Sc2GeSe5 [Imm2] by r2SCAN+rVV10 => magnetic moment per atom 0.00 Bohr magnetons per atom
V2ZrO5 [P2_1/c] by r2SCAN+U => magnetic moment per atom 0.00 Bohr magnetons per atom
Sb5B24O2N22Br6F [P1] by rev-vdW-DF2 => magnetic moment per atom 0.00 Bohr magnetons per atom
Y2Ca3Sb4 [C222_1] by r²SCAN => magnetic moment per atom 0.00 Bohr magnetons per atom
Fe4LaSi2 [R-3m] by r²SCAN (remark: the magnetic order is undecided) => magnetic moment per atom 1.33 Bohr magnetons per atom
WNiSiO6 [Cc] by r2SCAN+U => magnetic moment per atom 0.00 Bohr magnetons per atom
NbTi2NiN5 [C2/m] by r²SCAN => magnetic moment per atom 0.00 Bohr magnetons per atom
CsRbSrSi4 [P213] by r²SCAN => magnetic moment per atom 0.00 Bohr magnetons per atom